First-principles data

With HSE06, we obtain for HfSn2F8 [C2/m, No. 12] a calculated band gap of 5.06 eV.

With HSE06, we obtain for Li3Al(BO3)2 [P-1] a calculated band gap of 6.89 eV.

With r2SCAN+U, we obtain for AlWO4 [C2/m] a calculated band gap of 2.08 eV.

With PBEsol, we obtain for AgAlSnTe4 [I-4, No. 82] a calculated band gap of 0.34 eV.